{"compound": "AlCl3 coadsorbed with a pre-existing Cp adlayer (3.7 per nm²) on Al/Ni-terminated NiAl(110)", "system": "1.64 nm² surface supercell", "method": "rev-vdW-DF2", "remark": "an adsorbed state may be short-lived", "d_max(Al-Cl) within the adsorbate [Å]": 2.14}